Calculated properties

elementary step CH₃CH* → CH₃C* + H* at the Hf/N-terminated (100) surface of HfN | rev-vdW-DF2 (remark: this method missed its lab check) | activation barrier relative to the adsorbed reactant 1.30 eV
cleavage of Al(C₂H₅)F* into Al(C₂H₅)* + F* on a D0₂₃ ZrAl₃(110) slab terminated by Al | RPBE//rev-vdW-DF2 | activation barrier relative to the adsorbed reactant 0.34 eV